DFT results

Crystal  Space group  Case  Theory  Calculated VBM–CBM gap [eV]
MgBe2Se3  Cc  on the lattice of MgBe2S3  RS-DDH  3.42
Al1 Ga3 In4 P8  #115  -  GW (G₀W₀@HSE06)  2.17